formula; system; functional; remark; defect segregation energy E_seg, referenced to the same defect in bulk silicon (negative if bound) [eV]
diffusion of the pair of substitutional As and a vacancy on Si sites along the Σ7 (321)[-111] symmetric tilt grain boundary in diamond-cubic Si; q = 0; GGA-PBEsol; not checked against measurements; -2.12